DFT results

We ran DFT-PBE on potarite (PdHg) (P4/mmm) (+4.5% (001) biaxial strain) and found that its D(E) averaged from about 0.2 eV below to about 0.2 eV above EF is 0.439 states/eV per atom, its Fermi velocity averaged over the Fermi surface is 7.506 10⁵ m/s, its elastic strain energy is 11.43 meV atom⁻¹ and its mean in-plane stress σ∥ (positive = tensile) is 0.997 GPa.

We ran rSCAN on CsRbSnBr₃I₃ (C2) and found that its calculated minimum direct band gap is 0.918 eV.

We ran DFT-PBEsol on LuRuB (P6̄2m) (-2% (0001) biaxial strain) and found that its lattice parameter a is 6.424 Å, its cell length c is 3.383 Å, its density is 11.82 g/cm^3, its nearest-neighbor distance averaged over all atoms is 2.434 Å, its d_min(Ru–first shell) is 2.320 Å and its maximum distance from Ru to its first-shell neighbors is 2.832 Å.

We ran HSE06@PBE on Li2CdSiSe4 (I-4) (+2.4% biaxial strain in the (001) plane) and found that its calculated band gap Eg is 3.28 eV.

When 2H-WSe₂ (P6₃/mmc) ([112̄0] axis strained by +3%, remaining dimensions unchanged) is calculated with CHGNet 0.3.0+D3(BJ) (machine-learned potential), the elastic strain energy is 8.239 meV atom⁻¹ and the uniaxial normal stress (compression negative) is 4.170 GPa.

When InAl₂N₃ (Cc) (+1.5% (010) biaxial strain) is calculated with DFT-PBEsol, the electron effective mass is 0.22 m_e.

We ran DFT-PBEsol on Au₄InBi (R3) (remark: without LO-TO splitting) and found that its top zone-centre optical mode is 185 1/cm.

We ran MACE-MPA-0 (machine-learned potential) on ScAgTi₂O₆ (I4̄2m) (remark: without LO-TO splitting) and found that its top zone-centre optical mode is 785 1/cm.